Within GGA-PBEsol, anatase TiO2 with 1 In for Ti and 1 Cl for O in 8 formula units (lowest arrangement found, stress-free, space group Cm, the ideal anatase cell's axes a ≤ b) (remark: the same calculation in PBEsol on the r2SCAN+rVV10 structure missed its lab check; functionals give different forms of the anatase cell; its symmetry isn't settled) is found to have a clamped-ion permittivity ε∞,a of 5.85, an ion-clamped dielectric constant along b of 5.08 and an electronic (ion-clamped) permittivity along c of 5.38.

Within PBEsol on r2SCAN+rVV10 geometries, the rutile modification of TiO2 ((001) film strained to 50% of the lattice mismatch with RhO2, space group P42/mnm, ideal rutile axes with a ≤ b) (remark: this method missed its lab check) is found to have a clamped-ion permittivity ε∞,a of 7.53, an ion-clamped dielectric constant along b of 7.53 and an electronic (ion-clamped) permittivity along c of 8.76.

MgO in the rock-salt structure (stress-free, space group Fm-3m, pseudocubic axes a ≤ b ≤ c) was studied in GGA-PBEsol (remark: the same calculation in PBEsol on the r2SCAN+rVV10 structure missed its lab check), where its clamped-ion permittivity ε∞,a equals 3.17, its ion-clamped dielectric constant along b equals 3.17 and its electronic (ion-clamped) permittivity along c equals 3.17.

Within PBEsol on r2SCAN+rVV10 geometries, rutile TiO2 with 1 Mg for Ti and 1 O vacancy in 8 formula units (lowest arrangement found, (110) film at -2% biaxial strain, space group Cm, the ideal rutile cell's axes a ≤ b) (remark: this method missed its lab check; for one orientation of the dopants) is found to have a clamped-ion permittivity ε∞,a of 5.90, an ion-clamped dielectric constant along b of 5.90 and an electronic (ion-clamped) permittivity along c of 6.68.

Within DFT-LDA, perovskite CaTiO3 ((001) film clamped to the lattice of LaNiO3, space group P21/m, pseudocubic axes a ≤ b) (remark: the same calculation in PBEsol on the r2SCAN+rVV10 structure missed its lab check) is found to have a clamped-ion permittivity ε∞,a of 6.30, an ion-clamped dielectric constant along b of 6.30 and an electronic (ion-clamped) permittivity along c of 6.29.

a B1-SrO/B1-BaO (001) superlattice (P4/mmm phase, stress-free 1/1 cation-layer sequence, a ≤ b along the pseudocubic axes) was studied in PBEsol on r2SCAN+rVV10 geometries (remark: this method missed its lab check; its symmetry isn't settled), where its clamped-ion permittivity ε∞,a equals 4.08, its ion-clamped dielectric constant along b equals 4.08 and its electronic (ion-clamped) permittivity along c equals 4.08.

Within PBEsol on r2SCAN+rVV10 geometries, rutile TiO2–GeO2 with (100) superlattice ordering (2 and 1 cation planes in turn, stress-free, space group Pnnm, the ideal rutile cell's axes) (remark: this method missed its lab check) is found to have a clamped-ion permittivity ε∞,a of 5.94, an ion-clamped dielectric constant along b of 5.95 and an electronic (ion-clamped) permittivity along c of 7.50.

TiO2:Al,F (rutile, 1 Al_Ti + 1 F_O in 8 f.u.) (pseudomorphic (110) film on MoO2, lowest-energy arrangement identified, space group P1, parent rutile axes, a ≤ b) was studied in DFT-LDA (remark: the same calculation in PBEsol on the r2SCAN+rVV10 structure missed its lab check), where its clamped-ion permittivity ε∞,a equals 5.81, its ion-clamped dielectric constant along b equals 5.76 and its electronic (ion-clamped) permittivity along c equals 7.17.

Within r2SCAN+rVV10, perovskite-type SrTiO3 in which lanthanum replaces 1 of the strontium atoms and aluminum replaces 1 of the titanium atoms in 4 formula units (minimum-energy configuration among those tried, (001) film, biaxial strain ε∥ = -3%, SG P2, apc ≤ bpc) (remark: not checked against measurements; for one orientation of the dopants; from finite fields, so perhaps 2-3% low) is found to have a clamped-ion permittivity ε∞,a of 5.09, an ion-clamped dielectric constant along b of 5.20 and an electronic (ion-clamped) permittivity along c of 5.03.

Within PBEsol on r2SCAN+rVV10 geometries, perovskite SrTiO3 with 3 Ba for Sr in 4 formula units (lowest arrangement found, (110) film at 0% biaxial strain, space group Pm, pseudocubic axes a ≤ b) (remark: this method missed its lab check; for one orientation of the dopants) is found to have a clamped-ion permittivity ε∞,a of 5.98, an ion-clamped dielectric constant along b of 5.98 and an electronic (ion-clamped) permittivity along c of 6.00.

Within GGA-PBEsol, the 8-formula-unit BaTiO3 perovskite supercell with 3 Ca substituted for Ba (one SQS realization, cell and positions fully optimized at 0 GPa, Pmm2, axes apc ≤ bpc ≤ cpc) (remark: the same calculation in PBEsol on the r2SCAN+rVV10 structure missed its lab check) is found to have a clamped-ion permittivity ε∞,a of 6.11, an ion-clamped dielectric constant along b of 6.12 and an electronic (ion-clamped) permittivity along c of 5.40.

TiO2 in the rutile structure with Ge occupying 1 of the Ti sites in 16 formula units (stress-free, space group Fmmm, the ideal rutile cell's axes a ≤ b) was studied in DFT-LDA (remark: the same calculation in PBEsol on the r2SCAN+rVV10 structure missed its lab check), where its clamped-ion permittivity ε∞,a equals 7.12, its ion-clamped dielectric constant along b equals 7.12 and its electronic (ion-clamped) permittivity along c equals 8.50.